First-principles data

We ran r2SCAN with HSE06 band edges on a Gd dopant on an Y site in KLYF (KLiYF5) [No. 14] (under the most favorable growth conditions for the defect) and found that its formation energy for E_F in the middle of the band gap is 0.11 eV.

When CaAu4Al4 [P42/nmc] is calculated with r2SCAN meta-GGA, the modulus of the gold nuclear quadrupole coupling e²Qq/h is 248 MHz and the maximum gold nuclear quadrupole resonance (NQR) frequency is 124 MHz.

When ZrTi6Mo2 [No. 164] is calculated with r2SCAN meta-GGA, the Curie-Weiss temperature θ_CW is 140 K.

We ran HSE06 hybrid DFT on Rb2PmBiS4 [No. 10] (remark: 4f levels left out) and found that its theoretical band-gap energy (incl. SOC) is 2.22 eV and its theoretical lowest direct bandgap including spin-orbit interaction is 2.38 eV.